Computed values

4H-SiC (space group P63mc), Be on Si's site next to Ti on Si's site, 4H polytype, charge -2, on the Si site with 4 C at 1.89 to 1.90 Å and the Si site with 4 C at 1.88 to 1.89 Å by r2SCAN (remark: such values missed their lab check) -> C 1s binding energy shift relative to defect-free bulk in the initial-state approximation (single atom 1.2 Å from the defect centre) -1.87 eV, C 1s binding energy shift relative to defect-free bulk in the initial-state approximation (single atom 2.0 Å from the defect centre) -1.40 eV, C 1s ΔBE (initial state, defective minus perfect crystal, 2-atom average at 2.6 Å from the defect center) -1.19 eV, Si 2p ΔBE (initial state, defective minus perfect crystal, 2-atom average at 2.7 Å from the defect center) -0.93 eV, C 1s ΔBE (initial state, defective minus perfect crystal, 2-atom average at 3.0 Å from the defect center) -1.67 eV, C 1s binding energy shift relative to defect-free bulk in the initial-state approximation (single atom 3.4 Å from the defect centre) -0.97 eV
B diffusion in Ru toward the stepped (10-15) surface, 1.0 B atoms/nm², from its most stable site up to 2.15 Å deep to that on the surface by rev-vdW-DF2 (remark: not checked against measurements; the highest saddle may be that of a move along the surface; the saddle leads to a state with a displaced host atom) -> Ea (overall, without ZPE) 0.83 eV, ΔE_ZPE (transition state minus initial state) -0.03 eV, pre-exponential factor at 300 °C 9.4e+12 s⁻¹
monoclinic gallium(III) oxide, (Sn_Ga–Li_Ga) defect complex, charge +1, spin 1, on the Ga site with 4 O at a mean 1.84 Å and the Ga site with 6 O at a mean 2.00 Å, about Cs symmetry, nucleus: O with 2 Ga at 1.89 to 2.01 Å and 1 Li at 1.93 Å, with the most spin, mean of 2 alike by PBEsol on HSE06 geometries -> isotropic hyperfine parameter a for ¹⁷O -15.4 MHz, A_dip(¹⁷O) (A∥ = A_iso + 2A_dip) -47.2 MHz, ¹⁷O quadrupole coupling constant -7.76 MHz, spin-up minus spin-down electron count in the atom's Voronoi cell 0.624 electrons
CH3C(CH2)NH(ads) → CH2C(CH2)NH(ads) + H(ads) on HfN(100) with mixed Hf/N termination by harmonic transition-state theory on optB88-vdW//rev-vdW-DF2 (remark: the same calculation in rev-vdW-DF2 missed its lab check on barriers) -> log10(kf/s⁻¹) at 200 °C 2.0, log10(kf/s⁻¹) at 300 °C 3.7, log10(kf/s⁻¹) at 400 °C 5.0, 300 °C reverse rate constant per site at unit coverages, log10(k/s⁻¹) 1.4
amorphous InGaZnO4 quenched at 3 K/ps, O atom (bonded to 2 In, 1 Ga and 1 Zn; 3.24 Å from the defect) at an O vacancy (charge 0; the missing O was bonded to 1 In, 1 Ga and 1 Zn; nearest metals Zn at 1.5 Å, In at 1.6 Å, Ga at 2.6 Å, Ga at 3.3 Å and In at 3.7 Å) by r2SCAN (remark: such values missed their lab check; a learned potential made the glass) -> C_Q(¹⁷O) 1.87 MHz, electric field gradient asymmetry parameter 0.38
m-zirconium dioxide, (Ta_Zr–Cl_O) defect complex, charge 0, spin 1, on the O site with 3 Zr at a mean 2.09 Å, about C1 symmetry, nucleus: O with 3 Zr at 2.15 to 2.21 Å and 1 Ta at 2.16 Å, 2.16 Å from the atom with the most spin by HSE06 -> isotropic hyperfine parameter a for ¹⁷O -0.36 MHz, A_dip(¹⁷O) (A∥ = A_iso + 2A_dip) 2.50 MHz, spin-up minus spin-down electron count in the atom's Voronoi cell 0.083 electrons, p-projected spin magnetization within the atom's PAW sphere 0.020 electrons
low-cristobalite SiO2 (101) facet terminated by single silanols at 4.9/nm², C atom (in C10H10O3Sc; bonded to H and 2 C; C-C 1.35 to 1.49 Å) of the adsorbed product of the step O-Sc(C5H5)2* + O3 → O-Sc(C5H5)(C5H5O3)* (earlier: ScCp3 binds at O-H and loses Cp as CpH), coverage 0.61 per nm² by PBEsol ΔSCF on r²SCAN+rVV10 geometries (remark: its lab check passed, but had no case like this; the product may have lower forms) -> C 1s core ionization energy (relative to the vacuum level of the surface with no adsorbate, calibrated using one experimental peak) 289.17 eV
WO2Cl2···H2O2 precursor complex on the gas-phase protolysis pathway to WO2(OOH)Cl + HCl, singlet by PBE0-D3(BJ)//ωB97X-D3(BJ) (remark: not checked against measurements) -> H − H(separated reactants) at 298 K -41.1 kJ/mol
Ni3Si (trinickel silicide) (space group Pm-3m, #221), interstitial gallium (Ga_i) diffusion by r2SCAN -> Bader charge on Ga in the most stable configuration 0.47 e, magnetic moment of the gallium atom in the minimum-energy configuration 0 μB, relaxation volume in the lowest-energy state 22.3 Å^3, closest Ga-Ni contact in the lowest-energy structure 2.37 Å, closest Ga-Si contact in the lowest-energy structure 2.50 Å
Rh in place of one Si atom in the top plane of the Si-terminated IrSi(011) surface, axes b < a < c by rev-vdW-DF2 (remark: this method missed its lab check on pure metals; reference state: a whole plane shifted sideways, so it may depend on the slab's size) -> segregation energy ΔE_seg referenced to a like site 4.5 Å beneath the surface (negative values favour this site) -0.71 eV
SiH3CH3(ads) → CH3(ads) + SiH3(ads) on Mo3Si(110) (Si termination, I precoverage 5.9 nm⁻²), 1.35 nm² cell by rev-vdW-DF2 (remark: this method missed its lab check on clean surfaces' barriers; the layer rearranges into a higher form than its reference, and a lower one may exist; it binds differently on the clean surface) -> ΔETS relative to the clean surface (gas-phase reference for both) 1.85 eV
gas-phase reaction IrH(PF3)4 → IrH(PF3)3 + PF3 by a collision-limit estimate on ωB97M(2)//PBE0-D3(BJ) (remark: not checked against measurements) -> log10 of an upper bound on the high-pressure rate constant in s⁻¹ at 200 °C 0.8